Crystal & Symmetry & System & Theory & Remark & Result \\
\hline
atomic O adsorbed on hydroxylated α-Al2O3(0001), with 15.3 bridging OH per nm² & - & surface coverage 0.73 /nm² & r2SCAN+rVV10 & - & d(O_ads–O_surf), shortest 1.48 Å; shortest O-H···O hydrogen bond length, from surface H to acceptor O 1.82 Å \\
CoSi$_2$ & Fm$\bar{3}$m & fluorite-type structure, under a constant hydrostatic pressure of 4 GPa, in shear on (001) along [110], other stresses relaxed, stress and strain counted from the hydrostatic state & r2SCAN meta-GGA & the structure may change to another form before the highest stress; past the first instability in r2SCAN & minimum eigenvalue of the acoustic tensor at 14.9% shear strain -12.8 GPa; minimum eigenvalue of the acoustic tensor at 17.5% shear strain -4.4 GPa; minimum eigenvalue of the acoustic tensor at 35% shear strain -49.7 GPa \\
reaction Al(hfac)(CH3)2* → Al(hfac)(CH3)* + CH3* on Rh(111) & - & hfac: hexafluoroacetylacetonate & harmonic transition-state theory on rev-vdW-DF2 & this method missed its lab check on barriers; a bond is so stretched that an adsorbate may be little more than its pieces; the barrier may be far too high, as the path may not begin at the reactant's lowest pose; the path may not begin at the reactant's pose & lg(k$_{fwd}$/s⁻¹) at 200 °C 8.3; lg(k$_{fwd}$/s⁻¹) at 300 °C 9.0; lg(k$_{fwd}$/s⁻¹) at 400 °C 9.5 \\
gas-phase dissociation TaF5(OMe2)⁻ → TaF4(OMe2)⁻ (as loosely held pieces) + F & - & - & ωB97M-V//ωB97X-D3(BJ) & not checked against measurements & energy change on dissociation at 0 K 5.44 eV \\
PbTaS$_2$ & P6$_3$/mmc & at the r2SCAN equilibrium geometry & r2SCAN meta-GGA & - & ρ₀λ product along a (constant mean free path approximation) 16.7 ×10⁻¹⁶ Ω m²; ρ₀λ product along c (constant mean free path approximation) 47.9 ×10⁻¹⁶ Ω m²; resistivity × mean free path (constant MFP, based on direction-averaged conductivity) 21.3 ×10⁻¹⁶ Ω m² \\
Si–Ge bond oxidation in SiH$_2$(GeH$_3$)-GeH$_3$ (SiGe model cluster) by aqueous ClO⁻ & - & 3 additional explicit water molecules, 1 M etchant, single-step oxidation, alternative to the lowest pathway found & ωB97M-V/C-PCM//B3LYP-D4 & this method missed its lab check; ωB97M-V's barriers for Ge and SiGe are far above those from measured etch rates & maximum Gibbs energy rise from the reactants or any minimum to a later transition state at 25 °C 61.6 kJ mol⁻¹ \\
coherent epitaxial Fe layer on an fcc Co(100) substrate & - & θ = 2 ML & r2SCAN+rVV10 & - & work function Φ 4.92 eV; d$_{min}$ between first-ML atoms and substrate Co 2.57 Å; net Bader charge per atom of the first layer 0.11 e; unsigned Hirshfeld spin moment per atom in the outermost layer 2.93 Bohr magnetons; surface d-band center vs. E$_F$, top layer -1.11 eV \\
Sn(NMe2)4 adsorbed on dried amorphous SiO2, with strained, exposed Si and 1.4 free OH per nm² & - & adsorbed without dissociation, 0.69/nm² & r2SCAN+rVV10 & one small patch, and a learned potential made the glass; the surface is metastable, as it has a lower form & net charge of the adsorbed species by Bader partitioning -0.01 e; vacuum level shift ΔE$_{vac}$ due to adsorption -1.37 eV \\
InGaZnO$_4$ with an amorphous structure & - & O atom (neighbours Ga at 1.85 Å (which has 4 O), Zn at 2.01 Å (4 O), Ga at 2.09 Å (5 O), Zn at 2.21 Å (5 O); 3.75 Å from the defect) at an O vacancy (charge 0; the missing O was bonded to 2 In and 1 Zn; nearest metals In at 1.8 Å, In at 1.8 Å, Zn at 2.9 Å, Zn at 3.4 Å and Ga at 3.6 Å) & r2SCAN with half a core hole & such values missed their lab check; a learned potential made the glass & oxygen K-edge absorption threshold shift ΔE relative to the same atom in the absence of the defect 0.44 eV; O K-edge absorption centroid shift relative to the same atom without the defect 0.16 eV \\
(2×2)-O/Ru(0001) (0.25 ML, hcp hollow) & - & S atom (bonded to 3 Ru of the surface) of reacted COS (split into CO (on Ru) and S (on Ru)), at a coverage of 0.99/nm² & r2SCAN on r2SCAN+rVV10 geometries & other products may be lower & Bader effective charge of sulfur in the ground state -0.34 e; q$_{Bader}$(S) with the core hole (hole charge included) -0.35 e; Bader electrons gained by the adsorbate upon core-hole creation (overestimates the charge transfer) 1.02 \\
Si(100)-2×1 with the dangling bond of every dimer atom saturated by one F & - & etch step (*Si)2(*SiF)Si• + NF3(g) → (*Si)2(*SiF)SiF + NF2(g) (the dangling bond taking F from NF3), periodic slab with a lateral area of 1.18 nm² & RPBE//r2SCAN+rVV10 & not checked against measurements & reactant adsorption energy (negative if bound) 0.20 eV; energy of the separated products relative to the separated reactants -2.90 eV; reaction energy ΔE$_r$ (free reactants to adsorbed products, desorption excluded) -2.82 eV; desorption energy E$_{des}$ of the volatile product -0.08 eV \\
a-TiO$_2$ (4.1 OH/nm²) & - & reaction [C4H12NSi]* + Ru(tmm)(CO)3 → [C4H12NSi]Ru(tmm)(CO)2* + CO (Ru(tmm)(CO)3 = tricarbonyl(trimethylenemethane)ruthenium) at a full inhibitor layer of bis(dimethylamino)dimethylsilane (bound by SiMe2(NMe2)2 + H* → SiC4H12N* + C2H7N; 2.0 per nm²), less one molecule per cell,, lateral cell area: 1.46 nm² & rev-vdW-DF2//r2SCAN+rVV10 & not checked against measurements; an unconfirmed saddle; one patch of a glass that a learned potential made & transition-state level, with the zero of energy at the separated reactants 1.59 eV; activation barrier from the adsorbed state 2.20 eV \\